## Au4Ag7Sb [C2/m], neutral N_i defect, cell size N_atoms = 36
HSE06 results
density of electronic states g(E) within roughly 0.4 eV on either side of the Fermi level: 0.217 states/eV per atom

## NbNiB2 [Pnma]
r2SCAN+rVV10 results
density of electronic states g(E) within roughly 0.4 eV on either side of the Fermi level: 0.360 states/eV per atom

## BaRh6Si4 [P-6m2], Pb substituting for Si (9-fold site), 1 in 12
HSE06 results
density of electronic states g(E) within roughly 0.4 eV on either side of the Fermi level: 0.263 states/eV per atom

## Ca2YCu9 [C2/m], neutral V_Cu defect (site 2 of 3), cell size N_atoms = 36
r2SCAN+SOC results
density of electronic states g(E) within roughly 0.4 eV on either side of the Fermi level: 0.503 states/eV per atom

## CoNi8 [I4/mmm], Pt_Ni defect (next to 1 Co and 11 Ni), 1 out of 24
PBEsol results
density of electronic states g(E) within roughly 0.4 eV on either side of the Fermi level: 1.366 states/eV per atom
electron spin polarization in an energy window around EF: -66.50 %
net μ_spin per cell: 19.8 μ_B
maximum local spin moment: 1.823 μ_B

## CaAgGe2 [Pnma]
HSE06 results
density of electronic states g(E) within roughly 0.4 eV on either side of the Fermi level: 0.207 states/eV per atom

## Au9CuIn2 [P4/mmm]
rVV10 results
density of electronic states g(E) within roughly 0.4 eV on either side of the Fermi level: 0.329 states/eV per atom

## NbV5Mo2 [I4/mmm], neutral Vac_V defect (next to 8 V), cell size N_atoms = 32
r2SCAN+SOC results
density of electronic states g(E) within roughly 0.4 eV on either side of the Fermi level: 1.238 states/eV per atom